Computed values

amorphous In-Ga oxide (In:Ga = 3:1), O atom (bonded to 2 In and 1 Ga at 1.85 to 2.07 Å), defect-free, quenched sample 8; LAK on r2SCAN geometries (remark: such values missed their lab check; a learned potential made the glass); electric quadrupole coupling constant C_Q of the O-17 nucleus: 3.72 MHz
amorphous In-Zn oxide (In:Zn = 1:2), O atom (bonded to 1 In and 3 Zn; 3.11 Å from the defect) at interstitial H (charge -1; as a hydroxyl; nearest metals Zn at 2.3 Å, Zn at 2.4 Å, In at 2.8 Å, Zn at 3.0 Å and In at 3.0 Å); HSE06 on r2SCAN geometries (remark: such values missed their lab check; a learned potential made the glass; it may ionize in a larger cell; metals trap two of the electrons, and in HSE06 such forms are almost never as stable as charge +1); electric quadrupole coupling constant C_Q of the O-17 nucleus: 2.06 MHz